Simulation summary

Crystal	Space group	System	Method	Remark	Result
MnMg4Se4Te	I-4	-	HSE06	-	calculated bandgap energy 3.04 eV
BiAs3Se6	P21/m	+0.75% biaxial strain in the (001) plane	r2SCAN	-	hole effective mass (harmonic mean over directions) 0.654 m_e; E_strained − E_unstrained 0.512 meV atom⁻¹; mean biaxial stress (tension positive) 0.415 GPa
IrRbS2	P-3m1	-	GW (G0W0@HSE06)	-	calculated smallest direct gap 2.671 eV
MnPd5Si	P4/mmm	-	PBEsol	-	local orbital moment on the most magnetic species 0.013 μ_B; polycrystalline Poisson's ratio ν (Hill average) 0.328; longitudinal acoustic velocity (polycrystalline average) 5.258 km s⁻¹; polycrystalline transverse sound velocity 2.661 km s⁻¹; θ_D from the mean sound velocity 363.4 K
VN2S6	R3	-	rev-vdW-DF2	-	volume 16.3 Å³/atom
Sc6TeSe4	C2/m	-	HSE06	-	volume 21.8 Å³/atom
ZnCd3TeSe3	R3m	-	HSE06	-	volume 28.9 Å³/atom
GaInMgTe4	I-4	-	MACE-MPA-0 (machine-learned potential)	-	lowest Γ-point phonon frequency excluding acoustic modes (imaginary reported as negative) 53.53 cm-1
LaSrF5	C2/c	-	PET-MAD-S 1.6 (machine-learned potential)	-	formation energy from the elements -4.36 eV atom⁻¹
CrVO2	R-3m	-	PBEsol	not the ground state	magnetic moment 0.75 μB per atom
Ag5ZnLa4	Amm2	-	HSE06	-	average DOS within approximately ±0.2 eV of the Fermi level 0.623 states/eV per atom
Ni4BiSn2Sb	I4/mmm	-	r2SCAN	-	formation energy from the elements 0.17 eV atom⁻¹
C10H7F2N3O	P-1	at 1.5 GPa	HSE06+D3	-	maximum first-shell bond length around nitrogen 1.432 Å; relative volume change -8.464 %
Al4CuCo2	R-3m	on the lattice of Ir2CuAl4	r2SCAN	-	average nearest-neighbor distance ⟨d_NN⟩ 2.507 Å; mean Co-site bond distance (CN = 11) 2.648 Å
GeSi2	P-3m1	-1.2% biaxial strain in the (0001) plane	r²SCAN0	-	calculated smallest direct gap 2.265 eV
NbLa2KO6	C2/m	-	SevenNet-0 (machine-learned potential)	-	formation energy from the elements -3.05 eV atom⁻¹
SnCo6O8	I4/mmm	-	PBE+U	-	magnetic moment 0.00 μB per atom
ordered LaZnAl0.75In0.25	Pm	-	MGGAC	-	calculated bandgap energy 0.00 eV
GaCu6Sb	Pmm2	-	r2SCAN	-	length of lattice vector a 4.211 Å; cell length b 5.488 Å; length of lattice vector c 4.610 Å; density ρ 8.927 g/cm^3; average nearest-neighbor distance ⟨d_NN⟩ 2.579 Å; shortest bond length from Ga to its first coordination sphere 2.578 Å
In4C2SSe	I-4	-	MS2	-	electron effective mass 0.06 m_e
ordered Rb0.5Na2.5As	Immm	-	mBJ	-	calculated bandgap energy 0.88 eV
MoVTi2C4	C2/m	-	HSE06	-	formation energy from the elements -0.67 eV atom⁻¹
Li2BeSnSe4	I-4	-	PBEsol	-	hole effective mass (harmonic mean over directions) 0.498 m_e
NiPt4Mn3	Cmmm	+1.2% uniaxial strain along [100]	PBEsol	-	length of lattice vector a 7.449 Å; cell length b 7.666 Å; length of lattice vector c 3.823 Å; density ρ 15.27 g/cm^3; average nearest-neighbor distance ⟨d_NN⟩ 2.663 Å; shortest bond length from Mn to its first coordination sphere 2.658 Å
InSb2Se4	Cm	Cm order	OFR2	-	average DOS within approximately ±0.4 eV of the Fermi level 0.341 states/eV per atom
CoFeAs	F-43m	-	RPA@PBEsol	doubtful: it includes the strain energy of another functional's geometry	formation energy from the elements 0.05 eV atom⁻¹
AuPbSb	F-43m	on the lattice of AuSnSb	AM05	-	calculated bandgap energy 0.00 eV
Sn4Co2Pd	R-3m	-	r2SCAN	-	density ρ 8.808 g/cm^3; average nearest-neighbor distance ⟨d_NN⟩ 2.607 Å; length of lattice vector a 4.083 Å; length of lattice vector c 27.38 Å; mean Co-site bond distance (CN = 8) 2.640 Å
Y5S6	C2/m	-	r2SCAN	-	volume 22.8 Å³/atom
Fe3Co3Cu4	P3m1	-	HSE12s	-	calculated bandgap energy 0.00 eV
molybdenum diarsenide	Cmc21	at 6 GPa	HSE06	-	average DOS within approximately ±0.2 eV of the Fermi level 0.089 states/eV per atom
PtNiPd2Ge2	P-4m2	-	MACE-MPA-0 (machine-learned potential)	-	bulk elastic modulus 164 GPa